First-principles data

| crystal | symmetry | system | theory | remark | result | expt. |
|---|---|---|---|---|---|---|
| Ga2Al16Rh15Ir3 | P1, triclinic | intermediate pair | SG4 | - | electronic DOS in a window of about ±0.4 eV centered on the Fermi energy 0.356 states/eV per atom | - |
| Ga3InP3Sb | Pm, monoclinic | substitutional Cd on the In site, substituted fraction x = 1/4 | WC | doubtful: it includes the strain energy of another functional's geometry | substitution energy 0.6 eV | - |
| CoTa6C3S6 | C2/m, monoclinic | neutral Ta vacancy (6-fold site), calculated in a cell of 32 atoms | HSE | - | electronic DOS in a window of about ±0.4 eV centered on the Fermi energy 0.237 states/eV per atom; DOS spin polarization near EF 2.26 %; net spin magnetic moment per cell 5.035 Bohr magnetons; largest atomic spin magnetic moment 2.477 Bohr magnetons | - |
| AlAgZr2 | P4/mmm, tetragonal | substitutional Zn on the Al site, substituted fraction x = 1/8 | HSE | - | electronic DOS in a window of about ±0.4 eV centered on the Fermi energy 0.639 states/eV per atom | - |
| Sb3AsS6 | - | I substituting for S (site 4 of 6) in a sheet, 1 in 18 | TASK | - | workfunction 4.2 eV | - |
| CuGePSe | R3m, rhombohedral | substitutional Sb on the Se site, substituted fraction x = 1/13 | HSE | - | electronic DOS in a window of about ±0.4 eV centered on the Fermi energy 0.148 states/eV per atom | - |
| NiRh2YSi2 | Imma, orthorhombic | substitutional Pt on the Ni site, substituted fraction x = 1/6 | r2SCAN-L | doubtful: it includes the strain energy of another functional's geometry | substitution energy -0.3 eV | - |
| In2Ni6C | P4/mmm, tetragonal | neutral Ni vacancy (13-fold site), calculated in a cell of 36 atoms | MS1 | - | electronic DOS in a window of about ±0.4 eV centered on the Fermi energy 0.637 states/eV per atom | - |
| Sc2LaMg9 | C2/m, monoclinic | - | HSE | - | electronic DOS in a window of about ±0.4 eV centered on the Fermi energy 0.678 states/eV per atom | - |
| AlNiW (010) surface | Cmmm, orthorhombic | 14.7 Å slab | HSE | - | calculated band gap 0.0 eV | - |
| ScYN2 | R3m, rhombohedral | neutral N self-interstitial, calculated in a cell of 48 atoms | GGA-PBEsol | doubtful: it relaxed to a cell whose proportions differ from the given one's by over 8% | calculated HOMO-LUMO gap 0.000 eV | - |
| 2H-YCuO2 | P63/mmc | Pb substituting for Y, 1 in 8 | r2SCAN+rVV10 | - | calculated width of the largest electronic gap close to EF 2.477 eV; calculated HOMO-LUMO gap 0.000 eV | undoped YCuO2 (phase not stated): optical gap 3.5 eV |